BaZrN₂(001) (P4/nmm) on a MoSe₂(0001) (P6₃/mmc) substrate by r2SCAN+rVV10 -> work of interfacial separation 0.540 J m-2, shortest interatomic distance across the interface 3.46 Å, dipole potential step across the interface -2.02 eV